Relaxed structures from a DFT study of Mo at the coincidence interface of Ru(0001) with N-terminated WC-type TaN(0001)

They can include metastable forms and reference structures, such as a clean host or a free molecule. Learned potentials proposed many of the starting structures, and made any amorphous part.

A periodic cell (MoN52Ru95Ta39), relaxed in r2SCAN with the first 42 atoms held:
187
Lattice="10.8172 0 0 -5.4086 9.368 0 -5.4086 3.1227 22.3276" pbc="T T T"
Ta 5.382 3.135 19.034
Ta -2.513 3.827 19.01
Ta 0.411 4.533 19.034
Ta 3.305 5.283 19.022
Ta -4.585 6.02 19.01
Ta -1.65 6.718 19.01
Ta 1.244 7.453 19.029
Ta -6.669 8.159 19.029
Ta -3.723 8.896 19.034
Ta -0.824 9.621 19.022
Ta -8.732 10.321 19.029
Ta -5.82 11.028 19.022
Ta -2.916 11.767 19.061
N -2.916 5.522 20.111
N -0.888 3.342 20.158
N -5.817 4.856 20.158
N -0.02 6.228 20.165
N -4.975 7.676 20.165
N -2.042 8.367 20.158
N -9.161 12.029 20.165
N 2.049 4.13 20.273
N 2.893 6.957 20.268
N 0.831 9.142 20.268
N -7.063 9.834 20.268
N -4.194 10.517 20.273
N -1.194 11.285 20.273
Ru 2.553 5.537 21.945
Ru -0.228 10.146 21.945
Ru -5.663 10.25 21.945
Ru 3.923 3.107 22.012
Ru 1.165 3.283 22.012
Ru -6.988 7.843 22.005
Ru 1.131 7.888 22.005
Ru -8.298 10.202 22.005
Ru -3.017 10.175 22.012
Ru -4.207 3.129 22.051
Ru -1.509 3.239 22.06
Ru -5.596 5.445 22.06
Ru -2.916 5.522 22.095
Ru -0.198 5.599 22.051
Ru -4.342 7.836 22.051
Ru -1.642 7.881 22.06
Ru -2.917 5.525 1.736
Ru -0.222 0.833 1.789
Ru 2.484 0.841 1.8
Ru 5.208 0.837 1.79
Ru 7.912 0.836 1.753
Ru -1.563 3.186 1.754
Ru 1.142 3.19 1.8
Ru 3.846 3.178 1.8
Ru 6.57 3.173 1.764
Ru 2.488 5.537 1.789
Ru 5.195 5.521 1.753
Ru -0.216 5.55 1.76
Ru -4.29 7.852 1.758
Ru -1.568 7.869 1.753
Ru 1.137 7.882 1.753
Ru 3.832 7.859 1.753
Ru -0.207 2.403 3.899
Ru 2.487 2.406 3.927
Ru 5.193 2.405 3.908
Ru 7.907 2.401 3.89
Ru -1.564 4.749 3.869
Ru 1.136 4.748 3.904
Ru 3.835 4.741 3.904
Ru 6.544 4.743 3.869
Ru -2.924 7.094 3.865
Ru -0.215 7.101 3.886
Ru 2.481 7.092 3.907
Ru 5.183 7.085 3.883
Ru -4.272 9.433 3.904
Ru -1.57 9.439 3.901
Ru 1.142 9.439 3.909
Ru 3.845 9.425 3.905
Ru -1.57 3.197 6.034
Ru -2.914 5.535 6.011
Ru -0.221 5.541 6.041
Ru 5.183 5.536 6.033
Ru -4.28 7.87 6.037
Ru -1.572 7.875 6.036
Ru 3.831 7.878 6.047
Ru 2.484 10.212 6.046
Ru 1.13 3.2 6.065
Ru 3.841 3.196 6.057
Ru 6.549 3.191 6.053
Ru 2.485 5.542 6.064
Ru 1.135 7.881 6.052
Ru -5.635 10.213 6.059
Ru -2.928 10.212 6.064
Ru -0.206 10.208 6.054
Ru -1.575 4.762 8.139
Ru 6.551 4.763 8.126
Ru -2.928 7.097 8.134
Ru -0.221 2.405 8.18
Ru 2.479 2.415 8.19
Ru 5.195 2.395 8.187
Ru 7.89 2.408 8.179
Ru 1.137 4.769 8.193
Ru 3.833 4.76 8.187
Ru -0.215 7.105 8.162
Ru 2.483 7.1 8.203
Ru 5.177 7.106 8.155
Ru -4.291 9.44 8.193
Ru -1.563 9.443 8.182
Ru 1.137 9.444 8.202
Ru 3.832 9.438 8.204
Ru 3.861 3.138 10.213
Ru -1.479 3.262 10.218
Ru 1.167 3.263 10.23
Ru 5.205 5.447 10.219
Ru -2.914 5.539 10.186
Ru -0.227 5.624 10.221
Ru -4.346 7.825 10.218
Ru -1.664 7.917 10.22
Ru -3.002 10.236 10.228
Mo 6.579 3.177 10.281
Ru 2.525 5.489 10.343
Ru 3.841 7.819 10.292
Ru 1.072 7.907 10.285
Ru -5.613 10.27 10.338
Ru 2.528 10.251 10.296
Ru -0.297 10.207 10.362
N 4.211 1.906 12.024
N 2.062 4.099 12.015
N 2.917 6.937 11.983
N 0.831 9.126 11.989
N -7.053 9.841 11.981
N -4.164 10.523 12.017
N 7.05 2.64 12.125
N -0.882 3.345 12.126
N 5.035 4.814 12.119
N -0.003 6.185 12.117
N -4.939 7.69 12.114
N -2.039 8.352 12.13
N -2.909 5.511 12.165
Ta 2.506 2.39 13.219
Ta 3.325 5.27 13.246
Ta 1.26 7.438 13.236
Ta -6.658 8.154 13.236
Ta -5.813 11.024 13.249
Ta 5.393 3.115 13.284
Ta -2.506 3.821 13.274
Ta 0.424 4.526 13.264
Ta -4.579 6.012 13.267
Ta -1.642 6.705 13.265
Ta -3.721 8.891 13.262
Ta -0.815 9.607 13.255
Ta 2.092 10.303 13.255
N -3.746 2.625 14.749
N -0.83 3.336 14.746
N 2.081 4.064 14.726
N 4.979 4.803 14.747
N 0.012 6.232 14.741
N 2.91 6.956 14.71
N -4.993 7.685 14.74
N -2.062 8.406 14.747
N 0.842 9.12 14.716
N -7.067 9.83 14.713
N -4.149 10.561 14.726
N -1.252 11.285 14.733
N -2.91 5.515 14.759
Ta 2.497 2.394 16.143
Ta 5.403 3.116 16.149
Ta -2.497 3.83 16.143
Ta 0.419 4.548 16.143
Ta 3.323 5.276 16.137
Ta -4.58 6.001 16.14
Ta -1.657 6.719 16.14
Ta 1.25 7.438 16.135
Ta -6.657 8.158 16.135
Ta -3.738 8.884 16.142
Ta -0.828 9.604 16.141
Ta 2.083 10.318 16.14
Ta -5.82 11.036 16.139
N -3.748 2.63 17.542
N -0.829 3.337 17.537
N 4.973 4.805 17.537
N -2.913 5.519 17.522
N 0.006 6.239 17.539
N -4.997 7.686 17.538
N -2.066 8.412 17.536
N 2.074 4.067 17.56
N 2.901 6.96 17.555
N 0.837 9.128 17.557
N -7.069 9.833 17.556
N -4.15 10.562 17.56
N -1.256 11.293 17.561

A periodic cell (MoN52Ru95Ta39), relaxed in r2SCAN with the first 42 atoms held:
187
Lattice="10.8172 0 0 -5.4086 9.368 0 -5.4086 3.1227 22.3276" pbc="T T T"
Ta 5.382 3.135 19.034
Ta -2.513 3.827 19.01
Ta 0.411 4.533 19.034
Ta 3.305 5.283 19.022
Ta -4.585 6.02 19.01
Ta -1.65 6.718 19.01
Ta 1.244 7.453 19.029
Ta -6.669 8.159 19.029
Ta -3.723 8.896 19.034
Ta -0.824 9.621 19.022
Ta -8.732 10.321 19.029
Ta -5.82 11.028 19.022
Ta -2.916 11.767 19.061
N -2.916 5.522 20.111
N -0.888 3.342 20.158
N -5.817 4.856 20.158
N -0.02 6.228 20.165
N -4.975 7.676 20.165
N -2.042 8.367 20.158
N -9.161 12.029 20.165
N 2.049 4.13 20.273
N 2.893 6.957 20.268
N 0.831 9.142 20.268
N -7.063 9.834 20.268
N -4.194 10.517 20.273
N -1.194 11.285 20.273
Ru 2.553 5.537 21.945
Ru -0.228 10.146 21.945
Ru -5.663 10.25 21.945
Ru 3.923 3.107 22.012
Ru 1.165 3.283 22.012
Ru -6.988 7.843 22.005
Ru 1.131 7.888 22.005
Ru -8.298 10.202 22.005
Ru -3.017 10.175 22.012
Ru -4.207 3.129 22.051
Ru -1.509 3.239 22.06
Ru -5.596 5.445 22.06
Ru -2.916 5.522 22.095
Ru -0.198 5.599 22.051
Ru -4.342 7.836 22.051
Ru -1.642 7.881 22.06
Ru -2.915 5.529 1.736
Ru -0.219 0.836 1.788
Ru 2.488 0.843 1.801
Ru 5.209 0.84 1.79
Ru 7.916 0.838 1.752
Ru -1.559 3.188 1.752
Ru 1.146 3.191 1.8
Ru 3.85 3.179 1.802
Ru 6.573 3.176 1.76
Ru 2.492 5.539 1.789
Ru 5.198 5.524 1.757
Ru -0.213 5.554 1.759
Ru -4.286 7.854 1.76
Ru -1.565 7.872 1.752
Ru 1.141 7.883 1.753
Ru 3.834 7.859 1.752
Ru -0.201 2.409 3.9
Ru 2.495 2.411 3.926
Ru 5.2 2.411 3.907
Ru 7.915 2.405 3.884
Ru 3.842 4.748 3.907
Ru 6.552 4.749 3.872
Ru -1.556 4.754 3.864
Ru 1.141 4.752 3.902
Ru -2.917 7.097 3.869
Ru -0.209 7.106 3.886
Ru 2.489 7.096 3.912
Ru 5.19 7.088 3.885
Ru -4.264 9.438 3.905
Ru -1.562 9.445 3.903
Ru 1.148 9.443 3.907
Ru 3.85 9.43 3.904
Ru 7.907 0.855 6.046
Ru -1.56 3.203 6.037
Ru 6.556 3.195 6.036
Ru -2.909 5.546 6.014
Ru -0.211 5.551 6.038
Ru -4.261 7.88 6.031
Ru -1.563 7.883 6.042
Ru 3.837 7.886 6.041
Ru -0.217 0.855 6.054
Ru 2.495 0.854 6.064
Ru 5.208 0.855 6.064
Ru 1.141 3.208 6.064
Ru 3.861 3.196 6.063
Ru 5.2 5.544 6.053
Ru 2.494 5.554 6.055
Ru 1.148 7.888 6.053
Ru -1.557 4.771 8.135
Ru -2.917 7.105 8.143
Ru 5.189 7.128 8.146
Ru -0.209 2.416 8.182
Ru 2.497 2.429 8.189
Ru 5.213 2.414 8.194
Ru 7.908 2.418 8.158
Ru 1.149 4.781 8.187
Ru 3.849 4.778 8.198
Ru 6.55 4.766 8.153
Ru -0.2 7.114 8.162
Ru 2.502 7.109 8.206
Ru 3.846 9.449 8.195
Ru -4.275 9.461 8.183
Ru -1.551 9.454 8.188
Ru 1.151 9.454 8.201
Ru 3.88 3.131 10.222
Ru 6.632 3.155 10.222
Ru -1.487 3.267 10.221
Ru 1.195 3.283 10.225
Ru -2.905 5.549 10.187
Ru -0.21 5.633 10.222
Ru -4.31 7.864 10.209
Ru -1.648 7.921 10.22
Ru -2.986 10.249 10.227
Ru 2.519 5.522 10.34
Mo 5.236 5.492 10.303
Ru 3.858 7.843 10.3
Ru 1.091 7.916 10.283
Ru -0.265 10.229 10.343
Ru -5.591 10.276 10.335
Ru 2.543 10.275 10.287
N 4.192 1.906 12.02
N 2.048 4.086 12.022
N 2.908 6.926 11.99
N 0.814 9.116 11.988
N -7.064 9.827 11.972
N -4.179 10.517 12.017
N 7.029 2.651 12.116
N -0.887 3.336 12.123
N 5.017 4.811 12.141
N -0.015 6.178 12.122
N -4.967 7.628 12.095
N -2.041 8.347 12.127
N -2.936 5.511 12.169
Ta 2.492 2.38 13.221
Ta 1.249 7.433 13.236
Ta -6.669 8.145 13.239
Ta -3.742 8.873 13.244
Ta 2.079 10.3 13.237
Ta -5.826 11.012 13.247
Ta 5.385 3.103 13.281
Ta -2.518 3.812 13.262
Ta 0.413 4.52 13.266
Ta 3.307 5.266 13.259
Ta -4.586 6 13.307
Ta -1.656 6.696 13.262
Ta -0.831 9.601 13.254
N -3.754 2.621 14.743
N -0.837 3.329 14.745
N 2.071 4.059 14.729
N 0.002 6.227 14.741
N 2.9 6.951 14.714
N -5.002 7.682 14.74
N -2.074 8.4 14.744
N 0.833 9.116 14.712
N -7.077 9.826 14.71
N -4.157 10.551 14.722
N -1.26 11.278 14.731
N 4.969 4.793 14.758
N -2.916 5.51 14.764
Ta 2.49 2.388 16.143
Ta 5.396 3.111 16.148
Ta -2.502 3.825 16.141
Ta 0.412 4.544 16.143
Ta 3.316 5.271 16.142
Ta -4.587 5.996 16.149
Ta -1.664 6.715 16.14
Ta 1.243 7.435 16.135
Ta -6.664 8.155 16.136
Ta -3.745 8.88 16.139
Ta -0.835 9.6 16.138
Ta 2.076 10.315 16.135
Ta -5.827 11.031 16.137
N -3.751 2.627 17.54
N -0.833 3.334 17.536
N 4.968 4.801 17.54
N -2.915 5.515 17.523
N 0.002 6.237 17.539
N -5.001 7.685 17.54
N -2.071 8.41 17.535
N 2.069 4.064 17.561
N 2.897 6.959 17.556
N 0.834 9.127 17.555
N -7.073 9.831 17.555
N -4.154 10.559 17.559
N -1.26 11.29 17.561

A periodic cell (MoN52Ru95Ta39), relaxed in r2SCAN with the first 42 atoms held:
187
Lattice="10.8172 0 0 -5.4086 9.368 0 -5.4086 3.1227 22.3276" pbc="T T T"
Ta 5.382 3.135 19.034
Ta -2.513 3.827 19.01
Ta 0.411 4.533 19.034
Ta 3.305 5.283 19.022
Ta -4.585 6.02 19.01
Ta -1.65 6.718 19.01
Ta 1.244 7.453 19.029
Ta -6.669 8.159 19.029
Ta -3.723 8.896 19.034
Ta -0.824 9.621 19.022
Ta -8.732 10.321 19.029
Ta -5.82 11.028 19.022
Ta -2.916 11.767 19.061
N -2.916 5.522 20.111
N -0.888 3.342 20.158
N -5.817 4.856 20.158
N -0.02 6.228 20.165
N -4.975 7.676 20.165
N -2.042 8.367 20.158
N -9.161 12.029 20.165
N 2.049 4.13 20.273
N 2.893 6.957 20.268
N 0.831 9.142 20.268
N -7.063 9.834 20.268
N -4.194 10.517 20.273
N -1.194 11.285 20.273
Ru 2.553 5.537 21.945
Ru -0.228 10.146 21.945
Ru -5.663 10.25 21.945
Ru 3.923 3.107 22.012
Ru 1.165 3.283 22.012
Ru -6.988 7.843 22.005
Ru 1.131 7.888 22.005
Ru -8.298 10.202 22.005
Ru -3.017 10.175 22.012
Ru -4.207 3.129 22.051
Ru -1.509 3.239 22.06
Ru -5.596 5.445 22.06
Ru -2.916 5.522 22.095
Ru -0.198 5.599 22.051
Ru -4.342 7.836 22.051
Ru -1.642 7.881 22.06
Ru -2.916 5.522 1.736
Ru -0.221 0.829 1.791
Ru 2.487 0.838 1.8
Ru 5.208 0.835 1.789
Ru 7.917 0.831 1.754
Ru -1.559 3.181 1.754
Ru 1.145 3.186 1.8
Ru 3.849 3.174 1.801
Ru 6.573 3.17 1.758
Ru -0.213 5.547 1.761
Ru 2.491 5.531 1.788
Ru 5.198 5.516 1.752
Ru -4.288 7.85 1.76
Ru -1.565 7.866 1.754
Ru 1.14 7.878 1.755
Ru 3.835 7.856 1.754
Ru -0.206 2.398 3.899
Ru 2.494 2.397 3.929
Ru 5.198 2.397 3.905
Ru 7.915 2.395 3.878
Ru -1.558 4.743 3.868
Ru 1.142 4.74 3.905
Ru 3.839 4.734 3.903
Ru 6.551 4.734 3.867
Ru -2.917 7.085 3.868
Ru -0.211 7.092 3.887
Ru 2.485 7.084 3.901
Ru 5.194 7.077 3.88
Ru -4.266 9.42 3.9
Ru -1.565 9.432 3.904
Ru 1.145 9.427 3.902
Ru 3.85 9.416 3.919
Ru -1.562 3.178 6.041
Ru 6.559 3.176 6.039
Ru -2.915 5.522 6.02
Ru -0.212 5.527 6.042
Ru 5.2 5.519 6.037
Ru -4.273 7.861 6.043
Ru -1.563 7.862 6.041
Ru 1.15 7.869 6.05
Ru 1.14 3.185 6.066
Ru 3.853 3.177 6.067
Ru 2.493 5.529 6.061
Ru 3.841 7.853 6.053
Ru -5.618 10.205 6.062
Ru -2.92 10.198 6.066
Ru -0.204 10.202 6.059
Ru 2.49 10.204 6.053
Ru -1.562 4.743 8.141
Ru 6.555 4.734 8.142
Ru -2.916 7.08 8.142
Ru -0.212 2.404 8.189
Ru 2.494 2.394 8.199
Ru 5.209 2.383 8.193
Ru 7.904 2.405 8.162
Ru 3.841 4.746 8.187
Ru 1.15 4.751 8.197
Ru -0.198 7.089 8.164
Ru 2.484 7.069 8.211
Ru 5.207 7.076 8.161
Ru -4.269 9.42 8.204
Ru -1.556 9.428 8.191
Ru 1.127 9.417 8.204
Mo 3.835 9.411 8.217
Ru 3.884 3.108 10.225
Ru 6.624 3.14 10.228
Ru -1.487 3.24 10.225
Ru 1.188 3.239 10.232
Ru 5.215 5.418 10.224
Ru -2.915 5.52 10.188
Ru -0.214 5.605 10.223
Ru -4.334 7.811 10.222
Ru -1.646 7.895 10.227
Ru -2.991 10.215 10.248
Ru 2.536 5.47 10.35
Ru 3.879 7.781 10.302
Ru 1.091 7.886 10.294
Ru -0.265 10.199 10.348
Ru 2.539 10.242 10.283
Ru -5.602 10.273 10.35
N 4.192 1.925 12.022
N 2.055 4.11 12.026
N 2.887 6.953 11.99
N 0.822 9.138 11.984
N -7.057 9.853 11.972
N -4.158 10.528 12.032
N 7.03 2.676 12.121
N -0.886 3.355 12.129
N 5.007 4.849 12.13
N -0.013 6.193 12.117
N -4.958 7.704 12.114
N -2.049 8.367 12.127
N -2.919 5.523 12.163
Ta 2.492 2.402 13.225
Ta 1.244 7.451 13.241
Ta -6.674 8.168 13.239
Ta 2.077 10.32 13.24
Ta 5.38 3.128 13.268
Ta -2.516 3.827 13.264
Ta 0.416 4.536 13.267
Ta 3.309 5.289 13.253
Ta -4.588 6.026 13.265
Ta -1.65 6.716 13.264
Ta -3.73 8.898 13.267
Ta -0.825 9.619 13.255
Ta -5.822 11.03 13.251
N -3.755 2.634 14.742
N -0.837 3.341 14.747
N 2.072 4.074 14.731
N 4.972 4.812 14.748
N 0.003 6.24 14.741
N 2.9 6.967 14.714
N -5 7.693 14.742
N -2.068 8.414 14.747
N 0.834 9.131 14.714
N -7.077 9.839 14.709
N -4.157 10.567 14.731
N -1.258 11.295 14.731
N -2.917 5.523 14.757
Ta 2.492 2.4 16.145
Ta 5.397 3.123 16.145
Ta -2.502 3.835 16.14
Ta 0.413 4.554 16.144
Ta 3.318 5.282 16.14
Ta -4.585 6.007 16.14
Ta -1.663 6.725 16.14
Ta 1.244 7.445 16.137
Ta -6.663 8.165 16.136
Ta -3.743 8.889 16.144
Ta -0.833 9.611 16.14
Ta 2.076 10.326 16.136
Ta -5.826 11.041 16.139
N -3.752 2.634 17.539
N -0.833 3.341 17.536
N 4.97 4.809 17.537
N -2.917 5.522 17.521
N 0.002 6.243 17.539
N -5 7.689 17.539
N -2.069 8.416 17.537
N 2.07 4.071 17.561
N 2.898 6.965 17.556
N 0.834 9.133 17.556
N -7.073 9.837 17.556
N -4.153 10.566 17.561
N -1.258 11.297 17.561

A slab (MoN52Ru95Ta39), relaxed in r2SCAN with the first 42 atoms held:
187
Lattice="10.8172 0 0 -5.4086 9.368 0 0 0 33.39" pbc="T T F"
Ta 4.583 0.255 13.347
Ta -0.413 1.661 13.347
Ta 8.302 3.828 13.335
Ta 3.303 5.285 13.347
Ta 6.23 6.021 13.335
Ta -1.652 6.719 13.335
Ta 7.492 0.954 13.354
Ta 2.491 2.4 13.387
Ta 5.381 3.136 13.359
Ta 0.409 4.535 13.359
Ta 1.243 7.454 13.354
Ta 4.147 8.16 13.354
Ta -3.725 8.898 13.359
N -2.918 5.523 14.436
N 7.064 2.662 14.49
N -0.89 3.343 14.483
N 4.998 4.857 14.483
N -0.022 6.229 14.49
N 5.84 7.677 14.49
N -2.044 8.369 14.483
N 9.161 0.468 14.593
N 1.214 1.15 14.598
N 4.213 1.919 14.598
N 2.047 4.132 14.598
N 2.891 6.958 14.593
N 0.83 9.143 14.593
Ru 2.39 0.808 16.337
Ru 5.179 0.779 16.27
Ru 7.926 0.835 16.33
Ru -0.256 0.883 16.27
Ru 3.921 3.108 16.337
Ru 1.163 3.284 16.337
Ru 2.551 5.538 16.27
Ru 3.827 7.844 16.33
Ru 1.129 7.889 16.33
Ru 6.608 3.131 16.376
Ru -1.511 3.24 16.385
Ru 5.219 5.446 16.385
Ru -2.918 5.523 16.42
Ru -0.2 5.601 16.376
Ru -4.344 7.837 16.376
Ru -1.644 7.882 16.385
N 9.145 0.488 6.51
N 1.241 1.208 6.515
N 4.154 1.928 6.515
N 7.064 2.649 6.507
N -0.841 3.37 6.507
N 2.074 4.09 6.515
N 4.987 4.812 6.507
N -2.919 5.531 6.499
N -0.006 6.25 6.507
N 2.907 6.973 6.511
N 5.818 7.695 6.507
N -2.087 8.412 6.507
N 0.825 9.133 6.511
Ta 4.567 0.24 7.512
Ta 7.479 0.962 7.509
Ta -0.422 1.685 7.512
Ta 2.49 2.402 7.523
Ta 5.399 3.124 7.512
Ta 8.312 3.844 7.501
Ta 0.411 4.561 7.512
Ta 3.324 5.283 7.512
Ta 6.235 6.008 7.501
Ta -1.67 6.725 7.501
Ta 1.243 7.444 7.509
Ta 4.155 8.17 7.509
Ta -3.749 8.891 7.512
N 9.148 0.476 9.092
N 1.248 1.2 9.099
N 4.151 1.922 9.1
N 7.063 2.636 9.089
N -0.834 3.355 9.09
N 2.074 4.076 9.1
N 4.981 4.8 9.09
N -2.918 5.522 9.081
N 0 6.241 9.089
N 2.905 6.964 9.092
N 5.819 7.689 9.089
N -2.083 8.41 9.09
N 0.828 9.126 9.092
Ta 4.573 0.242 10.469
Ta 7.484 0.959 10.467
Ta -0.419 1.676 10.469
Ta 2.491 2.4 10.486
Ta 5.4 3.123 10.469
Ta 8.315 3.838 10.456
Ta 0.411 4.558 10.469
Ta 3.319 5.282 10.469
Ta 6.233 6.005 10.456
Ta -1.667 6.724 10.456
Ta 1.242 7.445 10.468
Ta 4.155 8.164 10.467
Ta -3.746 8.887 10.469
N -2.918 5.523 11.846
N 9.152 0.469 11.89
N 1.253 1.196 11.896
N 4.152 1.93 11.896
N 7.067 2.638 11.869
N -0.836 3.344 11.866
N 2.067 4.074 11.896
N 4.972 4.81 11.866
N -0.003 6.244 11.869
N 2.897 6.965 11.89
N 5.817 7.686 11.869
N -2.072 8.415 11.866
N 0.832 9.134 11.89
Ru 1.137 1.635 18.407
Ru 3.831 1.613 18.406
Ru 6.527 1.605 18.414
Ru 9.248 1.621 18.406
Ru -0.202 3.959 18.437
Ru 2.506 3.955 18.406
Ru 5.183 3.953 18.442
Ru 1.161 6.296 18.41
Ru 3.846 6.307 18.408
Ru -0.213 8.641 18.404
Ru 2.49 8.646 18.39
Ru -2.922 8.658 18.437
Ru 5.191 8.67 18.411
Ru 7.894 3.961 18.451
Ru -1.561 6.298 18.452
Ru 6.55 6.311 18.45
Ru -0.216 0.847 20.542
Ru 5.19 0.831 20.535
Ru 7.897 0.839 20.53
Ru 2.501 5.522 20.535
Ru 1.138 7.86 20.53
Ru 3.846 7.867 20.531
Ru 2.479 0.841 20.559
Ru -1.566 3.187 20.558
Ru 1.143 3.183 20.559
Ru 3.844 3.171 20.579
Ru 6.553 3.172 20.553
Ru -2.916 5.523 20.57
Ru -0.211 5.528 20.557
Ru 5.198 5.524 20.552
Ru -4.275 7.864 20.559
Ru -1.57 7.86 20.556
Ru 1.142 1.622 22.711
Ru 3.844 1.61 22.708
Ru 6.542 1.619 22.705
Ru 9.25 1.617 22.704
Ru -0.212 3.961 22.705
Ru 2.483 3.968 22.707
Ru 5.201 3.966 22.7
Ru 7.896 3.96 22.71
Ru -1.564 6.305 22.714
Ru 1.14 6.306 22.705
Ru 3.839 6.301 22.701
Ru 6.544 6.305 22.71
Ru -2.918 8.649 22.706
Ru -0.211 8.649 22.703
Ru 2.489 8.645 22.694
Ru 5.192 8.646 22.708
Ru -0.214 0.84 24.831
Ru 2.476 0.832 24.848
Ru 5.205 0.832 24.842
Ru 7.895 0.839 24.832
Ru -1.567 3.182 24.842
Ru 1.125 3.174 24.847
Ru 6.555 3.174 24.846
Ru -2.921 5.523 24.844
Ru -0.214 5.523 24.841
Ru 2.488 5.537 24.841
Ru 5.191 5.535 24.845
Ru -4.271 7.865 24.843
Ru -1.568 7.867 24.84
Ru 1.136 7.865 24.839
Ru 3.839 7.862 24.832
Mo 3.839 3.18 24.874
Ru 1.134 1.618 26.894
Ru 3.841 1.611 26.9
Ru 6.552 1.617 26.89
Ru 9.25 1.619 26.882
Ru -0.221 3.958 26.886
Ru 2.482 3.966 26.9
Ru 5.201 3.966 26.897
Ru 7.907 3.955 26.884
Ru -1.565 6.306 26.886
Ru 1.139 6.316 26.886
Ru 3.841 6.31 26.89
Ru 6.545 6.313 26.884
Ru -2.928 8.643 26.887
Ru -0.206 8.642 26.886
Ru 2.49 8.646 26.88
Ru 5.192 8.646 26.882
